formula & case & functional & distance from B to N (the 3 nearest N) [Å] & stretching force constant between B and N (the 3 nearest N) [eV/Å²] & distance from B to Al (the 3 nearest Al) [Å] & stretching force constant between B and Al (the 3 nearest Al) [eV/Å²] \\
\hline
AlN & B interstitial (B_i), defect charge of +3 & r2SCAN & 1.50 & 13.0 & 2.18 & 8.4 \\